DFT results

When an Al atom (bonded to 1 F at 1.74 Å, 4 O at 1.91 to 2.19 Å and 1 As at 2.66 Å; bonded to the added F; 1.2 Å into the amorphous Al2O3 from the interface) at an As dangling bond (backed by one Al, one Ga and one In) with added F (charge -1; spin moment 1 μB; 0.3 Å into the In0.5Ga0.5As from the interface) in a stack of Al2O3 on In0.5Ga0.5As(001) (As-term.) is calculated with HSE06 ΔSCF (remark: atoms' shifts narrowly missed their lab check; one small model of the interface; the alloy is an ordered stand-in; the mean of any spin-split line; the passivant doesn't stay bonded at the defect; the defect has rebonded away from its first site; the frozen core made Al's shifts 12% off in test molecules), the core-level Al 2p binding-energy shift (relative to the mean line inside the amorphous Al2O3 without the defect) is -0.98 eV. When an Al atom (bonded to 1 O at 1.84 Å and 8 Ti at 2.67 to 3.21 Å; bonded to the added O; 4.1 Å into the electrode from the electrode's outer plane) at interstitial O (4.0 Å into the electrode from the electrode's outer plane) in a stack of a-HfO2 between two Ti3AlC(001) contacts is calculated with LAK ΔSCF on r²SCAN geometries (remark: atoms' shifts narrowly missed their lab check; one small model of the interface; the stack's own moments are left out; the frozen core made Al's shifts 12% off in test molecules), the core-level Al 2p binding-energy shift (relative to the same atom without the defect) is 0.54 eV. When a boron-for-aluminum substitution neighboring a sulfur-for-nitrogen substitution in wurtzite AlN (charge -1, atom: Al with 3 N at 1.86 to 1.87 Å and 1 S at 2.17 Å, 2.2 Å from the defect) is calculated with PBEsol ΔSCF on r²SCAN geometries (remark: such values missed their lab check, which had only other elements), the core-level Al 2p binding-energy shift (relative to the perfect crystal) is -0.45 eV. We ran PBEsol ΔSCF on r²SCAN geometries on Be on Al's site next to a vacancy of As in zinc-blende AlAs (F-43m) (charge 0, atom: Al with 3 As at 2.46 to 2.50 Å, 2.2 Å from the defect) (remark: such values missed their lab check, which had only other elements; one k-point can split like atoms by about 0.3 eV) and found that its core-level Al 2p binding-energy shift (relative to the perfect crystal) is 0.15 eV. When an Al atom (bonded to 5 O at 1.74 to 2.03 Å; 3.1 Å from the defect's centre; 0.9 Å into the amorphous Al2O3 from the interface) at an O vacancy with added H (charge +1; 0.5 Å into the amorphous HfO2 from the interface) in a stack of a-HfO2/a-Al2O3 stack is calculated with HSE06 ΔSCF (remark: atoms' shifts narrowly missed their lab check; one small model of the interface; includes a wider rearrangement of the stack; atoms move off their sites; the frozen core made Al's shifts 12% off in test molecules), the core-level Al 2p binding-energy shift (relative to the same atom without the defect) is 0.21 eV.